Relaxed structures from a DFT study of CH3NC(CH3)NCH adsorbed on Al-terminated NiAl(100)

They can include metastable forms and reference structures, such as a clean host or a free molecule. Learned potentials proposed many of the starting structures, and made any amorphous part.

A slab (Al48C4H7N2Ni36), relaxed in rev-vdW-DF2 with the first 48 atoms held:
97
Lattice="10.3862 0 0 -3.9947 9.5872 0 0 0 27.5" pbc="T T F"
Al 1.997 0.4 6
Al 5.992 1.198 6
Al -0.399 1.997 6
Al 3.595 2.796 6
Al 7.59 3.595 6
Al 1.198 4.394 6
Al 5.193 5.193 6
Al -1.198 5.992 6
Al 2.796 6.791 6
Al 6.791 7.59 6
Al 0.399 8.389 6
Al 4.394 9.188 6
Ni 0 0 7.44
Ni 3.995 0.799 7.44
Ni 7.989 1.598 7.44
Ni 1.598 2.397 7.44
Ni 5.593 3.196 7.44
Ni -0.799 3.995 7.44
Ni 3.196 4.794 7.44
Ni 7.19 5.593 7.44
Ni 0.799 6.392 7.44
Ni 4.794 7.19 7.44
Ni -1.598 7.989 7.44
Ni 2.397 8.788 7.44
Al 1.997 0.4 8.881
Al 5.992 1.198 8.881
Al -0.399 1.997 8.881
Al 3.595 2.796 8.881
Al 7.59 3.595 8.881
Al 1.198 4.394 8.881
Al 5.193 5.193 8.881
Al -1.198 5.992 8.881
Al 2.796 6.791 8.881
Al 6.791 7.59 8.881
Al 0.399 8.389 8.881
Al 4.394 9.188 8.881
Ni 0 0 10.321
Ni 3.995 0.799 10.321
Ni 7.989 1.598 10.321
Ni 1.598 2.397 10.321
Ni 5.593 3.196 10.321
Ni -0.799 3.995 10.321
Ni 3.196 4.794 10.321
Ni 7.19 5.593 10.321
Ni 0.799 6.392 10.321
Ni 4.794 7.19 10.321
Ni -1.598 7.989 10.321
Ni 2.397 8.788 10.321
Al 2.009 0.388 11.754
Al 6.026 1.218 11.783
Al -0.431 2.01 11.76
Al 3.621 2.804 11.785
Al 7.568 3.592 11.804
Al 1.189 4.415 11.772
Al 5.146 5.162 11.783
Al -1.212 5.991 11.773
Al 2.79 6.745 11.778
Al 6.795 7.618 11.762
Al 0.419 8.36 11.766
Al 4.429 9.218 11.77
Ni 1.589 2.396 13.027
Ni 2.472 8.766 13.142
Ni 4.037 0.773 13.178
Ni 7.096 5.625 13.168
Ni 4.801 7.204 13.181
Ni -1.572 8.009 13.241
Ni 0.055 0.089 13.303
Ni -0.793 4.003 13.297
Ni 0.765 6.343 13.312
Ni 8.026 1.639 13.363
Ni 5.552 3.159 13.382
Ni 3.083 4.673 13.431
Al 2.071 0.346 14.64
Al 6.006 1.114 14.635
Al 5.144 5.215 14.616
Al -1.314 6.022 14.586
Al 2.823 6.814 14.583
Al 6.77 7.61 14.6
Al 0.476 8.382 14.599
Al 4.427 9.174 14.62
Al -0.31 2.045 14.661
Al 3.527 2.661 14.742
Al 7.571 3.667 14.653
Al 1.118 4.422 14.802
C 2.228 1.745 16.07
N 0.953 2.545 16.088
N 0.823 4.667 16.767
H 2.554 1.458 17.083
C 0.823 3.417 17.149
H 0.765 6.713 17.176
C 0.626 5.761 17.706
H -0.392 5.746 18.129
H 1.355 5.707 18.531
H 0.77 1.865 18.621
C 0.741 2.958 18.569
H -0.201 3.313 19.018
H 1.564 3.375 19.173

A slab (Al48C4H7N2Ni36), relaxed in rev-vdW-DF2 with the first 48 atoms held:
97
Lattice="10.3862 0 0 -3.9947 9.5872 0 0 0 27.5" pbc="T T F"
Al 1.997 0.4 6
Al 5.992 1.198 6
Al -0.399 1.997 6
Al 3.595 2.796 6
Al 7.59 3.595 6
Al 1.198 4.394 6
Al 5.193 5.193 6
Al -1.198 5.992 6
Al 2.796 6.791 6
Al 6.791 7.59 6
Al 0.399 8.389 6
Al 4.394 9.188 6
Ni 0 0 7.44
Ni 3.995 0.799 7.44
Ni 7.989 1.598 7.44
Ni 1.598 2.397 7.44
Ni 5.593 3.196 7.44
Ni -0.799 3.995 7.44
Ni 3.196 4.794 7.44
Ni 7.19 5.593 7.44
Ni 0.799 6.392 7.44
Ni 4.794 7.19 7.44
Ni -1.598 7.989 7.44
Ni 2.397 8.788 7.44
Al 1.997 0.4 8.881
Al 5.992 1.198 8.881
Al -0.399 1.997 8.881
Al 3.595 2.796 8.881
Al 7.59 3.595 8.881
Al 1.198 4.394 8.881
Al 5.193 5.193 8.881
Al -1.198 5.992 8.881
Al 2.796 6.791 8.881
Al 6.791 7.59 8.881
Al 0.399 8.389 8.881
Al 4.394 9.188 8.881
Ni 0 0 10.321
Ni 3.995 0.799 10.321
Ni 7.989 1.598 10.321
Ni 1.598 2.397 10.321
Ni 5.593 3.196 10.321
Ni -0.799 3.995 10.321
Ni 3.196 4.794 10.321
Ni 7.19 5.593 10.321
Ni 0.799 6.392 10.321
Ni 4.794 7.19 10.321
Ni -1.598 7.989 10.321
Ni 2.397 8.788 10.321
Al 2.022 0.414 11.762
Al 6.016 1.174 11.76
Al -0.395 1.984 11.774
Al 3.58 2.803 11.754
Al 7.613 3.594 11.772
Al 1.164 4.401 11.766
Al 5.19 5.22 11.785
Al -1.238 5.969 11.778
Al 2.801 6.83 11.783
Al 6.78 7.535 11.783
Al 0.414 8.432 11.77
Al 4.4 9.166 11.804
Ni 5.595 3.187 13.027
Ni 0.75 6.452 13.142
Ni 1.606 2.428 13.241
Ni 3.156 4.822 13.178
Ni -1.588 8.002 13.181
Ni -3.929 9.513 13.168
Ni 4.056 0.883 13.302
Ni 7.995 1.607 13.296
Ni -0.831 3.945 13.313
Ni 7.123 5.442 13.431
Ni 4.776 7.138 13.383
Ni 2.421 8.837 13.363
Al 2.024 0.388 14.6
Al -0.328 1.902 14.587
Al 3.518 2.844 14.64
Al 1.163 4.462 14.599
Al -1.188 6.026 14.583
Al 2.713 6.771 14.636
Al 6.83 7.553 14.616
Al 0.374 8.414 14.62
Al 6.001 1.297 14.659
Al 5.095 5.078 14.742
Al 4.468 9.198 14.653
Al 7.645 3.531 14.803
N 5.978 2.654 16.086
C 4.75 3.525 16.069
N 7.985 3.353 16.768
C 6.833 2.866 17.148
H 4.361 3.714 17.084
H -0.491 4.085 17.18
C -1.317 3.59 17.709
H -0.94 2.644 18.132
H -1.647 4.242 18.534
H 5.418 2.216 18.616
C 6.444 2.599 18.566
H 7.126 1.85 19.001
H 6.526 3.507 19.184

A slab (Al48C4H7N2Ni36), relaxed in rev-vdW-DF2 with the first 48 atoms held:
97
Lattice="10.3862 0 0 -3.9947 9.5872 0 0 0 27.5" pbc="T T F"
Al 1.997 0.4 6
Al 5.992 1.198 6
Al -0.399 1.997 6
Al 3.595 2.796 6
Al 7.59 3.595 6
Al 1.198 4.394 6
Al 5.193 5.193 6
Al -1.198 5.992 6
Al 2.796 6.791 6
Al 6.791 7.59 6
Al 0.399 8.389 6
Al 4.394 9.188 6
Ni 0 0 7.44
Ni 3.995 0.799 7.44
Ni 7.989 1.598 7.44
Ni 1.598 2.397 7.44
Ni 5.593 3.196 7.44
Ni -0.799 3.995 7.44
Ni 3.196 4.794 7.44
Ni 7.19 5.593 7.44
Ni 0.799 6.392 7.44
Ni 4.794 7.19 7.44
Ni -1.598 7.989 7.44
Ni 2.397 8.788 7.44
Al 1.997 0.4 8.881
Al 5.992 1.198 8.881
Al -0.399 1.997 8.881
Al 3.595 2.796 8.881
Al 7.59 3.595 8.881
Al 1.198 4.394 8.881
Al 5.193 5.193 8.881
Al -1.198 5.992 8.881
Al 2.796 6.791 8.881
Al 6.791 7.59 8.881
Al 0.399 8.389 8.881
Al 4.394 9.188 8.881
Ni 0 0 10.321
Ni 3.995 0.799 10.321
Ni 7.989 1.598 10.321
Ni 1.598 2.397 10.321
Ni 5.593 3.196 10.321
Ni -0.799 3.995 10.321
Ni 3.196 4.794 10.321
Ni 7.19 5.593 10.321
Ni 0.799 6.392 10.321
Ni 4.794 7.19 10.321
Ni -1.598 7.989 10.321
Ni 2.397 8.788 10.321
Al 1.994 0.37 11.762
Al 6.008 1.217 11.753
Al -0.384 1.979 11.767
Al 3.622 2.824 11.761
Al 7.601 3.597 11.765
Al 1.224 4.417 11.789
Al 5.15 5.195 11.761
Al -1.185 5.988 11.783
Al 2.777 6.782 11.812
Al 6.777 7.623 11.756
Al 0.372 8.353 11.773
Al 4.388 9.177 11.785
Ni 4.015 0.807 13.146
Ni 1.669 2.384 13.149
Ni 7.127 5.641 13.065
Ni -0.773 3.982 13.194
Ni 2.321 8.817 13.175
Ni 8.021 1.608 13.25
Ni 5.65 3.238 13.267
Ni 4.829 7.157 13.327
Ni -1.641 7.903 13.319
Ni 6.379 9.572 13.311
Ni 3.209 4.811 13.376
Ni 0.726 6.354 13.403
Al 2.054 0.423 14.558
Al 5.976 1.205 14.599
Al -0.324 2.001 14.605
Al 3.628 2.752 14.606
Al 7.66 3.535 14.642
Al 1.187 4.318 14.649
Al 2.775 6.854 14.639
Al 0.359 8.417 14.621
Al 4.313 9.195 14.595
Al 5.244 5.143 14.682
Al -1.353 5.884 14.73
Al 6.814 7.646 14.713
C 7.721 4.943 16.072
N 6.293 5.346 16.297
N 6.655 7.603 16.678
C 6.044 6.484 17.02
H 8.173 4.698 17.051
H -2.981 9.469 17.274
H 5.649 9.302 17.494
C 6.612 8.765 17.563
H 4.352 5.561 17.908
C 5.02 6.409 18.109
H 4.44 7.337 18.214
H 6.778 8.464 18.608
H 5.521 6.203 19.071

A slab (Al48C4H7N2Ni36), relaxed in rev-vdW-DF2 with the first 48 atoms held:
97
Lattice="10.3862 0 0 -3.9947 9.5872 0 0 0 27.5" pbc="T T F"
Al 1.997 0.4 6
Al 5.992 1.198 6
Al -0.399 1.997 6
Al 3.595 2.796 6
Al 7.59 3.595 6
Al 1.198 4.394 6
Al 5.193 5.193 6
Al -1.198 5.992 6
Al 2.796 6.791 6
Al 6.791 7.59 6
Al 0.399 8.389 6
Al 4.394 9.188 6
Ni 0 0 7.44
Ni 3.995 0.799 7.44
Ni 7.989 1.598 7.44
Ni 1.598 2.397 7.44
Ni 5.593 3.196 7.44
Ni -0.799 3.995 7.44
Ni 3.196 4.794 7.44
Ni 7.19 5.593 7.44
Ni 0.799 6.392 7.44
Ni 4.794 7.19 7.44
Ni -1.598 7.989 7.44
Ni 2.397 8.788 7.44
Al 1.997 0.4 8.881
Al 5.992 1.198 8.881
Al -0.399 1.997 8.881
Al 3.595 2.796 8.881
Al 7.59 3.595 8.881
Al 1.198 4.394 8.881
Al 5.193 5.193 8.881
Al -1.198 5.992 8.881
Al 2.796 6.791 8.881
Al 6.791 7.59 8.881
Al 0.399 8.389 8.881
Al 4.394 9.188 8.881
Ni 0 0 10.321
Ni 3.995 0.799 10.321
Ni 7.989 1.598 10.321
Ni 1.598 2.397 10.321
Ni 5.593 3.196 10.321
Ni -0.799 3.995 10.321
Ni 3.196 4.794 10.321
Ni 7.19 5.593 10.321
Ni 0.799 6.392 10.321
Ni 4.794 7.19 10.321
Ni -1.598 7.989 10.321
Ni 2.397 8.788 10.321
Al 1.196 4.359 11.699
Al -1.232 6.013 11.748
Al 2.838 6.801 11.724
Al 2.016 0.402 11.818
Al 5.963 1.183 11.835
Al -0.4 2.01 11.771
Al 3.622 2.719 11.805
Al 7.545 3.593 11.792
Al 5.24 5.182 11.781
Al 6.803 7.606 11.783
Al 0.386 8.468 11.8
Al 4.37 9.19 11.774
Ni 0.805 6.408 12.951
Ni 3.227 4.735 13.089
Ni 10.34 0.031 13.21
Ni 7.986 1.605 13.21
Ni -0.86 4.059 13.217
Ni 1.632 2.365 13.308
Ni 7.246 5.649 13.302
Ni 4.842 7.22 13.265
Ni -1.546 7.998 13.288
Ni 2.36 8.696 13.331
Ni 5.519 3.113 13.425
Ni 3.973 0.802 13.623
Al 1.149 4.444 14.375
Al 2.784 6.63 14.504
Al -0.422 2.048 14.607
Al 7.588 3.596 14.636
Al 5.222 5.224 14.573
Al 4.379 9.193 14.632
Al 1.899 0.36 14.713
Al 6.073 1.133 14.714
Al -1.125 6.007 14.701
Al 6.815 7.636 14.657
Al 3.455 2.992 14.806
Al 0.447 8.197 14.783
N 1.519 5.54 15.93
C 0.368 6.526 16.089
N 2.991 3.843 16.616
C 2.243 4.92 16.919
H 0.096 6.659 17.147
H 4.16 2.262 17.355
C 3.734 3.209 17.718
H 4.572 3.835 18.068
H 1.955 6.565 18.246
C 2.201 5.496 18.302
H 3.079 2.975 18.571
H 3.155 5.374 18.827
H 1.418 5.006 18.906

A slab (Al48C4H7N2Ni36), relaxed in rev-vdW-DF2 with the first 48 atoms held:
97
Lattice="10.3862 0 0 -3.9947 9.5872 0 0 0 27.5" pbc="T T F"
Al 1.997 0.4 6
Al 5.992 1.198 6
Al -0.399 1.997 6
Al 3.595 2.796 6
Al 7.59 3.595 6
Al 1.198 4.394 6
Al 5.193 5.193 6
Al -1.198 5.992 6
Al 2.796 6.791 6
Al 6.791 7.59 6
Al 0.399 8.389 6
Al 4.394 9.188 6
Ni 0 0 7.44
Ni 3.995 0.799 7.44
Ni 7.989 1.598 7.44
Ni 1.598 2.397 7.44
Ni 5.593 3.196 7.44
Ni -0.799 3.995 7.44
Ni 3.196 4.794 7.44
Ni 7.19 5.593 7.44
Ni 0.799 6.392 7.44
Ni 4.794 7.19 7.44
Ni -1.598 7.989 7.44
Ni 2.397 8.788 7.44
Al 1.997 0.4 8.881
Al 5.992 1.198 8.881
Al -0.399 1.997 8.881
Al 3.595 2.796 8.881
Al 7.59 3.595 8.881
Al 1.198 4.394 8.881
Al 5.193 5.193 8.881
Al -1.198 5.992 8.881
Al 2.796 6.791 8.881
Al 6.791 7.59 8.881
Al 0.399 8.389 8.881
Al 4.394 9.188 8.881
Ni 0 0 10.321
Ni 3.995 0.799 10.321
Ni 7.989 1.598 10.321
Ni 1.598 2.397 10.321
Ni 5.593 3.196 10.321
Ni -0.799 3.995 10.321
Ni 3.196 4.794 10.321
Ni 7.19 5.593 10.321
Ni 0.799 6.392 10.321
Ni 4.794 7.19 10.321
Ni -1.598 7.989 10.321
Ni 2.397 8.788 10.321
Al -0.424 1.956 11.723
Al 1.227 4.436 11.709
Al 2.014 0.343 11.807
Al 5.973 1.204 11.803
Al 3.651 2.789 11.79
Al 7.542 3.595 11.778
Al 5.215 5.173 11.794
Al -1.218 6.052 11.783
Al 2.783 6.774 11.757
Al 6.815 7.597 11.811
Al 0.366 8.397 11.808
Al 4.403 9.201 11.767
Ni 1.588 2.41 12.974
Ni -0.781 3.997 12.997
Ni 4.769 7.194 13.146
Ni 2.4 8.748 13.177
Ni 0.043 0.01 13.331
Ni 3.961 0.825 13.32
Ni 7.947 1.628 13.256
Ni 3.246 4.741 13.263
Ni 7.221 5.581 13.298
Ni 0.745 6.418 13.305
Ni 5.607 3.189 13.475
Ni -1.616 7.994 13.54
Al -0.402 2.041 14.515
Al 1.239 4.401 14.469
Al 2.814 6.773 14.584
Al 4.372 9.169 14.587
Al 6.017 1.127 14.683
Al 7.704 3.603 14.697
Al 5.191 5.262 14.663
Al -1.148 5.792 14.674
Al 6.707 7.567 14.684
Al 0.447 8.418 14.685
Al 1.948 0.607 14.779
Al 3.537 2.8 14.769
N 0.985 3.386 16.016
C 2.04 2.381 16.133
N -1.379 4.272 16.119
C -0.433 3.077 16.291
H 2.219 2.059 17.173
H 7.895 5.727 17.177
C -1.804 4.894 17.4
H -0.051 1.389 17.554
H 8.665 1.976 17.64
C -0.671 2.297 17.565
H -0.937 5.297 17.948
H 8.046 4.189 18.053
H -0.41 2.872 18.472
